First-principles data

At the a mean-field microkinetic model on rev-vdW-DF2 (worse than guessing on published processes) level, molybdenum thermal ALD on the Mo(110) surface by alternating MoOCl₄ and Si₂H₆ pulses (doses: 10 Pa for 2 s then 100 Pa for 10 s, with 5 s purges) (remark: this model missed its lab check; some by-products' volatility is assumed; saturation is unsure, as dense layers rebuild the surface; no growth of Mo, with solid SiO2 favoured; that may be false, as this functional puts deposition too far uphill) shows a net Mo growth per cycle (100 °C) of 0.00 atoms/nm², a net Mo growth per cycle (200 °C) of 0.00 atoms/nm², a net Mo growth per cycle (300 °C) of 0.00 atoms/nm² and a net Mo growth per cycle (400 °C) of 0.00 atoms/nm².